a shorted capacitor of polar (Pca21) Hf0.5Zr0.5O2 (001) between Mo(110) electrodes, 8 cation planes thick, ordered alloy, bcc Mo strained to fit the film, abrupt single-domain model, polarization counted from cubic fluorite, with 1 O removed for each outermost cation at its top interface / RPBE on r2SCAN+rVV10 geometries (remark: not checked against measurements) / interface-averaged electron Schottky barrier in the up-polarized state minus that in the down-polarized state: -0.48 eV / energy difference between the two polarisation directions (upward minus downward): 0.33 J m⁻²
ferroelectric o-phase (Pca21) Hf0.5Zr0.5O2 (001) layer between two grounded W (110) contacts, 8 cation planes thick, ordered alloy, bcc W strained to fit the film, single domain, polarization counted from cubic fluorite, with Si in place of all the outermost cations at its top interface / LDA on r2SCAN+rVV10 geometries (remark: not checked against measurements; an interface reacted) / interface-averaged electron Schottky barrier in the up-polarized state minus that in the down-polarized state: -0.45 eV / energy difference between the two polarisation directions (upward minus downward): 0.10 J m⁻²
ferroelectric o-phase (Pca21) Hf0.5Zr0.5O2 (111) layer between two grounded Ru (0001) contacts, 6 cation planes thick, ordered alloy, hcp Ru strained to fit the film, abrupt single-domain model, polarization counted from cubic fluorite, with Al in place of all the outermost cations and 1/2 O removed for each outermost cation at its top interface / LDA on r2SCAN+rVV10 geometries (remark: not checked against measurements) / interface-averaged electron Schottky barrier in the up-polarized state minus that in the down-polarized state: -0.14 eV / energy difference between the two polarisation directions (upward minus downward): -0.24 J m⁻²